Simulation summary

bare Ru(0001) surface, surface Ru atom (bonded to 9 Ru, and to 2 C and Hf of the adsorbate; 0.1 Å above the adsorbate-free surface's top heavy atom) beside intact adsorbed HfCp2Me2, adsorbate coverage of 0.99 per nm² | PBEsol ΔSCF on r2SCAN+rVV10 geometries (remark: its lab check passed, but had no case like this; partly dissociated, with a bond stretched by over 18%) | Ru 3d5/2 core-level binding energy (CLBE, Fermi-level reference, aligned to one measured peak) 279.77 eV | Ru 3d5/2 CLS relative to the substrate component -0.22 eV